At the HSE06 on r2SCAN geometries level, an O atom (bonded to 2 In and 1 Ga; 2.97 Å from the defect) at interstitial H (charge -1; as a hydroxyl; nearest metals Zn at 2.6 Å, In at 2.8 Å, Ga at 2.9 Å, Ga at 2.9 Å and In at 3.1 Å) in InGaZnO4 in a low-density amorphous state at 5.53 g/cm³ (remark: such values missed their lab check; a learned potential made the glass; it may ionize in a larger cell; metals trap two of the electrons, and in HSE06 such forms are almost never as stable as charge +1) shows a C_Q(¹⁷O) of 4.98 MHz.